Computed values

## clean Cu(100), Cl atom (in Cl5Si2; bonded to Si, and to Cu of the surface; Cl-Si 2.09 Å, Cl-surface Cu 2.60 Å) of reacted Si2Cl6 (split into Cl5Si2 (on Cu) and Cl (on Cu)), coverage 0.99 per nm²
r2SCAN ΔSCF on r2SCAN+rVV10 geometries results
remark: its lab check passed, but had no case like this; other products may be lower
core-level Cl 2p3/2 binding energy (from the Fermi level, calibrated to one measured line): 199.93 eV

## amorphous SiO2 with 4.1 OH per nm², Cl atom (in Cl3Nb; bonded to Nb; accepting an H bond from O; Cl-Nb 2.37 Å) of the adsorbed product of the step O-H* + O-NbCl4* → (O)2NbCl3* + HCl (earlier: NbCl5 binds at O-H and loses Cl as HCl), coverage 0.69 per nm²
r2SCAN ΔSCF on r2SCAN+rVV10 geometries results
remark: its lab check passed, but had no case like this; one small patch, and a learned potential made the glass; the surface is metastable, as it has a lower form; the product may have lower forms
core-level Cl 2p3/2 binding energy (from the vacuum level of the adsorbate-free surface, calibrated to one measured line): 204.71 eV

## SiO2/GaN (polar faces), added Cl atom (bonded to 2 Ga at 2.34 to 2.46 Å with an angle of 76°; 1.0 Å into the amorphous SiO2 from the interface at the Ga face (0001) of GaN) at a Ga dangling bond (backed by three N) with added Cl (charge 0; 0.1 Å into the amorphous SiO2 from the interface at the Ga face (0001) of GaN) in a stack
PBEsol ΔSCF on HSE06 geometries results
remark: atoms' shifts narrowly missed their lab check; one small model of the interface
core-level Cl 2p3/2 binding energy (from the valence band maximum of GaN, calibrated to one measured line): 197.46 eV

## clean (100) facet of the cubic polymorph of TaN (distorted structure), Cl atom (in Cl4MoO; bonded to Mo) of reacted MoOCl4 (split into Cl4Mo (on N and Ta) and O (on Ta)), coverage 0.65 per nm²
RPBE ΔSCF on r2SCAN+rVV10 geometries results
remark: its lab check passed, but had no case like this; the thin slab distorts; the surface is metastable, as it has a lower form; the slab is probably too thin, so it may be 0.4 eV off; other products may be lower
core-level Cl 2p3/2 binding energy (from the Fermi level, calibrated to one measured line): 197.37 eV

## clean Ge(100)-p(2×2) with buckled dimers, Cl atom (bonded to Si, and to Ge of the surface) of intact adsorbed Si2Cl6, coverage 0.78 per nm²
HSE06 ΔSCF on r2SCAN+rVV10 geometries results
remark: its lab check passed, but had no case like this; at best metastable, as a reacted form is lower
core-level Cl 2p3/2 binding energy (from the vacuum level of the adsorbate-free surface, calibrated to one measured line): 204.39 eV

## HfO2/SiO2 on Si0.75Ge0.25(001) strained to Si, added Cl atom (bonded to 1 Si at 2.08 Å; 0.5 Å into the amorphous SiO2 from the Si0.75Ge0.25/SiO2 interface at the channel's lower face) at a Si dangling bond (backed by two Ge and one Si) with added Cl (charge 0; 0.1 Å into the Si0.75Ge0.25 from the Si0.75Ge0.25/SiO2 interface at the channel's lower face) in a stack
PBEsol ΔSCF on HSE06 geometries results
remark: atoms' shifts narrowly missed their lab check; one small model of the interface; the alloy is an ordered stand-in
core-level Cl 2p3/2 binding energy (from the valence band maximum of Si0.75Ge0.25, calibrated to one measured line): 198.97 eV

## hydroxylated m-ZrO2(001) at a bridging OH coverage of 7.5 nm⁻², Cl atom (in AlCl2; bonded to Al, and to Zr of the surface; accepting an H bond from O) of the adsorbed product of the step O-H* + AlCl3 → O-AlCl2* + HCl, coverage 0.93 per nm²
PBEsol ΔSCF on r2SCAN+rVV10 geometries results
remark: its lab check passed, but had no case like this; the product may have lower forms
core-level Cl 2p3/2 binding energy (from the vacuum level of the adsorbate-free surface, calibrated to one measured line): 203.60 eV

## bare, unpassivated amorphous Al2O3, Cl atom (bonded to Zr; 3.9 Å above the adsorbate-free surface's top heavy atom) of intact adsorbed ZrCl4, coverage 0.90 per nm²
HSE06 ΔSCF on r2SCAN+rVV10 geometries results
remark: its lab check passed, but had no case like this; one small patch, and a learned potential made the glass; at best metastable, as a reacted form is lower
core-level Cl 2p3/2 binding energy (from the vacuum level of the adsorbate-free surface, calibrated to one measured line): 204.14 eV

## (100)-oriented Si0.5Ge0.5 in the 2×1 dimer reconstruction with one chemisorbed Cl at every dimer atom, surface Cl atom (bonded to Al of the adsorbate; 2.4 Å above the adsorbate-free surface's top heavy atom) beside reacted AlMe2(OiPr) (split into C4H10AlClO (with Cl from the slab, with no bond to the surface) and CH3 (on Ge)), coverage 0.82 per nm²
HSE06 ΔSCF on r2SCAN+rVV10 geometries results
remark: its lab check passed, but had no case like this; one random arrangement of the alloy; other products may be lower
core-level Cl 2p3/2 binding energy (from the vacuum level of the adsorbate-free surface, calibrated to one measured line): 204.44 eV

## pristine AlN (10-10) facet, Cl atom (bonded to Al of the surface) of reacted Si2Cl6 (split into Cl4Si2 (on Al and N) and 2 × Cl (on Al)), coverage 1.08 per nm²
r2SCAN ΔSCF on r2SCAN+rVV10 geometries results
remark: its lab check passed, but had no case like this; other products may be lower
core-level Cl 2p3/2 binding energy (from the vacuum level of the adsorbate-free surface, calibrated to one measured line): 202.86 eV

## clean (010) face of orthorhombic NiSi (Pnma, shortest axis b), Cl atom (bonded to Ge) of intact adsorbed GeCl4, coverage 0.89 per nm²
r2SCAN ΔSCF on r2SCAN+rVV10 geometries results
remark: its lab check passed, but had no case like this; the thin slab distorts; the surface is metastable, as it has a lower form; partly dissociated, with a bond stretched by over 18%; at best metastable, as a reacted form is lower; a charge-transfer final state, so the main line may lie higher
core-level Cl 2p3/2 binding energy (from the Fermi level, calibrated to one measured line): 198.67 eV

## clean Ta(110), Cl atom (bonded to Hf, and to 3 Ta of the surface; one of 2 alike) of intact adsorbed HfCl4, coverage 0.81 per nm²
r2SCAN ΔSCF on r2SCAN+rVV10 geometries results
remark: its lab check passed, but had no case like this; partly dissociated, with a bond stretched by over 18%
core-level Cl 2p3/2 binding energy (from the Fermi level, calibrated to one measured line): 199.94 eV